Simulation summary

Task: estimate the DFT (r2SCAN) result for orthorhombic LaPtAl4 [Cmcm].
Answer: ⟨q_Bader⟩(La) 1.26 e, ⟨q_Bader⟩(Pt) -4.22 e and ⟨q_Bader⟩(Al) 0.74 e

Q: What does DFT (r2SCAN) give for tetragonal Ti3Pd4Sb4 [I-42m]?
A: The formation energy per atom is -0.66 eV per atom.

Task: estimate the DFT (r2SCAN) result for tetragonal Ba2LaAg3O6 [P4/mmm].
Answer: absorption cross section per unit volume of a small sphere in water from 400 to 700 nm 5.8 μm²/μm³ and absorption cross section per unit volume of a small sphere in water from 700 to 1350 nm 22 μm²/μm³

Task: estimate the r2SCAN+U+rVV10 result for monoclinic CdMnBr4 [P2/m].
Answer: hole DOS mass m_dh 4.1 m₀, 300 K effective density of valence-band states N_V 2.1e+20 cm^-3 and splitting between the top valence band and the next same-spin band 0.03 eV

Q: What does hybrid DFT (HSE06) give for monoclinic RbNa2Np3S8 [Cm]?
A: The theoretical band gap is 1.33 eV.

Q: What does DFT (r2SCAN) give for Sc4Ru2CuSn [R-3m]?
A: The K_0 is 120 GPa.

Task: estimate the DFT (r2SCAN) result for tetragonal CaMnIrSi2 [I-4m2].
Answer: C11 222 GPa, C12 76.3 GPa, C13 78.0 GPa, C33 211 GPa, C44 87.3 GPa and C66 93.4 GPa

Task: estimate the DFT (r2SCAN) result for rhombohedral Rh2ZnB [R3m].
Answer: absorption cross section per unit volume of a small sphere in water from 400 to 700 nm 18 μm²/μm³ and absorption cross section per unit volume of a small sphere in water from 700 to 1350 nm 8.7 μm²/μm³

Task: estimate the DFT (r2SCAN) result for Nb2Te2S [P21/m].
Answer: niobium 4d density of states at the Fermi energy per eV per niobium atom 0.66, tellurium 5s density of states at the Fermi energy per eV per tellurium atom 0.005, tellurium 5p density of states at the Fermi energy per eV per tellurium atom 0.16 and sulfur 3p density of states at the Fermi energy per eV per sulfur atom 0.14

Q: What does hybrid DFT (HSE06) give for monoclinic Ca2EuI6 [C2/m]?
A: The theoretical band gap is 3.11 eV.

Task: estimate the r2SCAN+U shifted to the HSE06 gap result for FeNb3(PO4)6 [R3].
Answer: photon energy at which the direct absorption coefficient reaches 1 μm⁻¹ 4.47 eV, theoretical absorption onset relative to the band gap 0.04 eV, photon energy at which the direct absorption coefficient reaches 10 μm⁻¹ 4.71 eV, direct optical absorption coefficient α at λ = 589 nm 0.00 per μm and ideal solar cell efficiency η (thickness L = 0.5 μm, direct absorption) 0.0 %

Q: What does r2SCAN+rVV10 give for monoclinic Rb2Ba3Cu2Sb2S10 [C2/m]?
A: The energy above the convex hull is 0.0 meV atom⁻¹, the atomization energy per atom is 4.04 eV per atom, the mass density is 4.36 g/cc and the formation energy E_f calculated with spin–orbit coupling (SOC) is -1.249 eV per atom.

Q: What does DFT (r2SCAN) give for tetragonal Zr3Tc2Cu [P4/mmm]?
A: The DOS(E_F) is 0.73 per eV per atom.

Task: estimate the r2SCAN+rVV10 shifted to the HSE06 gap result for triclinic C13H22B2N2Zn [P-1].
Answer: zero-frequency electronic refractive index 1.74, high-frequency dielectric constant 3.01, refractive index n (λ = 589 nm) 1.77, birefringence in the long-wavelength limit 0.156, birefringence (λ = 589 nm) 0.171 and Abbe no. 29

Q: What does DFT (r2SCAN) give for hexagonal CaPd4In6 [P-6m2]?
A: The reflectance at 450 nm is 55 %, the reflectance at 550 nm is 69 %, the reflectance at 633 nm is 74 % and the reflectance at 650 nm is 74 %.

Task: estimate the DFT (r2SCAN) result for La4PdSi3 [Pmm2].
Answer: 3p-projected electron count per Si site in the occupied bands 2.8 and occupied Si 3p band centre relative to E_F -2.43 eV

Q: What does DFT (r2SCAN) give for calcium metagermanate perovskite [Pnma]?
A: The C11 is 341 GPa, the C12 is 127 GPa, the C13 is 113 GPa, the C22 is 333 GPa, the C23 is 146 GPa and the C33 is 348 GPa.

Task: estimate the r2SCAN+rVV10 result for monoclinic Cs3Ce2ScTe6 [C2/m].
Answer: ⟨q_Bader⟩(Cs) 0.75 e, ⟨q_Bader⟩(Ce) 1.71 e, ⟨q_Bader⟩(Sc) 1.74 e and ⟨q_Bader⟩(Te) -1.24 e

Task: estimate the DFT (r2SCAN) result for monoclinic YPd2Zn2 [P2_1/m].
Answer: ε_2^inter(0.5 eV) 83, ε_2^inter(0.75 eV) 49, ε_2^inter(1 eV) 29, ε_2^inter(1.25 eV) 20, ε_2^inter(1.5 eV) 17 and ε_2^inter(2 eV) 10

Q: What does DFT (r2SCAN) give for K3Pb(HF2)F6 [C2/c]?
A: The Bader volume averaged over K sites is 19.6 Å³, the Bader volume averaged over Pb sites is 13.0 Å³, the Bader volume averaged over H sites is 0.9 Å³ and the Bader volume averaged over F sites is 17.5 Å³.

Task: estimate the DFT (r2SCAN) result for cubic TaMnRuSi [F-43m].
Answer: position of the reflectivity dip 420 nm and reflectance at the dip 49 %

Task: estimate the r2SCAN+rVV10 result for rhombohedral CdSnAsP [R3m].
Answer: ⟨q_Bader⟩(Cd) 0.60 e, ⟨q_Bader⟩(Sn) 0.85 e, ⟨q_Bader⟩(As) -0.65 e and ⟨q_Bader⟩(P) -0.80 e

Q: What does r2SCAN+rVV10 give for TlGa3I4 [Cmmm]?
A: The density of states effective mass for electrons is 0.43 m₀, the electron effective density of states (Nc) at room temperature is 7.2e+18 cm^-3, the splitting between the lowest and second-lowest conduction bands is 0.02 eV, the hole mass is 0.29 m₀, the hole DOS mass m_dh is 0.34 m₀ and the 300 K effective density of valence-band states N_V is 5.1e+18 cm^-3.

Q: What does hybrid DFT (HSE06) give for monoclinic BaScBS4 [P2_1/m]?
A: The theoretical minimum direct band gap is 2.54 eV and the theoretical E_g^SOC is 2.39 eV.